Calculated properties

SnC (space group #156), N dopant on a C site (site 1 of 3), on 1 of 12 sublattice sites
functional: r2SCAN
DOS within ~0.4 eV of E$_{F}$: 0.115 states/eV per atom

Au$_{5}$CuSn$_{6}$ (space group #12)
functional: PBEsol
DOS within ~0.4 eV of E$_{F}$: 0.385 states/eV per atom

ZrAlN$_{2}$ (space group #164)
functional: WC
DOS within ~0.4 eV of E$_{F}$: 0.243 states/eV per atom

Sn$_{3}$Si$_{5}$ (space group #160), neutral Si-site vacancy (site 5 of 5), supercell of 32 atoms
functional: optB88-vdW
DOS within ~0.4 eV of E$_{F}$: 0.165 states/eV per atom

In$_{2}$CO (space group #156)
functional: PBE
DOS within ~0.4 eV of E$_{F}$: 0.175 states/eV per atom

Ti$_{3}$Mo$_{3}$Al$_{2}$C$_{4}$ (space group #156)
functional: PBE
DOS within ~0.4 eV of E$_{F}$: 0.436 states/eV per atom

Sr$_{2}$SnBiP$_{2}$ (space group #99)
functional: revPBE
DOS within ~0.4 eV of E$_{F}$: 0.297 states/eV per atom

MoWTe4, sheet
functional: revPBE
DOS within ~0.4 eV of E$_{F}$: 0.247 states/eV per atom

HfZrTi$_{2}$W$_{8}$ (space group #156), neutral W-on-Ti antisite (next to 3 Ti, 12 W and 1 Zr), supercell of 36 atoms
functional: PBE
DOS within ~0.4 eV of E$_{F}$: 0.592 states/eV per atom

CrMoCN (space group #187), neutral Mo-site vacancy, supercell of 32 atoms
functional: r2SCAN
DOS within ~0.4 eV of E$_{F}$: 0.367 states/eV per atom

C15 ZrZn$_{2}$ (space group #227), Ti dopant on a Zr site, on 1 of 8 sublattice sites
functional: PBEsol
remark: doubtful
DOS within ~0.4 eV of E$_{F}$: 0.966 states/eV per atom

PbCdTe$_{2}$ (space group #166), neutral Pb-on-Cd antisite, supercell of 28 atoms
functional: revTPSS
DOS within ~0.4 eV of E$_{F}$: 0.105 states/eV per atom

HfZr$_{2}$N$_{3}$ (space group #164), neutral Hf-site vacancy, supercell of 24 atoms
functional: AM05
remark: doubtful
DOS within ~0.4 eV of E$_{F}$: 0.250 states/eV per atom

Pd$_{2}$Ni$_{2}$AuIn$_{5}$ (space group #6), Mg dopant on an In site (next to 1 Au, 5 In, 3 Ni and 2 Pd), with 20% magnesium
functional: PW91
DOS within ~0.4 eV of E$_{F}$: 0.446 states/eV per atom

Ga$_{3}$NPAs (space group #156), Se dopant on a P site, on 1 of 4 sublattice sites
functional: r2SCAN
DOS within ~0.4 eV of E$_{F}$: 0.071 states/eV per atom

Hf$_{3}$ZrTi$_{2}$N$_{6}$ (space group #2), neutral N-site vacancy (next to 3 Hf, 1 Ti and 2 Zr), supercell of 24 atoms
functional: BLYP
DOS within ~0.4 eV of E$_{F}$: 0.390 states/eV per atom

SnGe (space group #186), neutral interstitial O, supercell of 36 atoms
functional: PBEsol
DOS within ~0.4 eV of E$_{F}$: 0.077 states/eV per atom

Co$_{4}$AlSiO$_{8}$ (space group #119), Sn dopant on a Co site, on 1 of 8 sublattice sites
functional: PBE
DOS within ~0.4 eV of E$_{F}$: 0.435 states/eV per atom
spin polarisation near the Fermi level: -98.31 %
net spin magnetisation per cell: 21 μB
maximum spin magnetic moment on a single atom: 2.549 μB

ZrTiN$_{2}$ (space group #187)
functional: optB88-vdW
DOS within ~0.4 eV of E$_{F}$: 0.302 states/eV per atom

ScTaC$_{2}$ (space group #166)
functional: PW91
DOS within ~0.4 eV of E$_{F}$: 0.161 states/eV per atom

Sn$_{2}$S$_{2}$SeTe (space group #1), As dopant on a S site (site 4 of 4), on 1 of 8 sublattice sites
functional: r2SCAN+D3(BJ)
DOS within ~0.4 eV of E$_{F}$: 0.236 states/eV per atom

orthorhombic PdSi
functional: PBEsol
DOS within ~0.4 eV of E$_{F}$: 0.287 states/eV per atom

TaNbCN (space group #156), neutral Ta-site vacancy, supercell of 36 atoms
functional: PBE
DOS within ~0.4 eV of E$_{F}$: 0.528 states/eV per atom

NbWSSe$_{3}$ (space group #25)
functional: r2SCAN+rVV10
remark: doubtful: the cells may differ in a second way, such as a distortion that only some of them made, so their differences needn't come from the stated change
DOS within ~0.4 eV of E$_{F}$: 0.384 states/eV per atom